DFT results

* amorphous SiO2 film surface with an areal OH density of 4.1/nm², Mo(CO)6 adsorbed on a full inhibitor layer of (dimethylamino)trimethylsilane (bound by SiMe3(NMe2) + H* → SiC3H9* + C2H7N; 2.8 per nm²), less one molecule per cell,, 1.45 nm² cell: transition-state theory on r2SCAN+rVV10 (remark: not checked against measurements; one patch of a glass that a learned potential made; the slab has a lower form; with estimated vibrations) Arrhenius activation energy of molecular desorption (250 °C) 0.49 eV, log10 of the prefactor of molecular desorption in s⁻¹ (250 °C) 16.4, log10 of the rate constant of molecular desorption in s⁻¹ (150 °C) 10.6, log10 of the rate constant of molecular desorption in s⁻¹ (250 °C) 11.7, log10 of the rate constant of molecular desorption in s⁻¹ (350 °C) 12.4